{"compound": "Nb8Ge", "space_group": "#69", "method": "HSEsol", "density of states within about 0.4 eV of the Fermi level [states/eV per atom]": 0.766}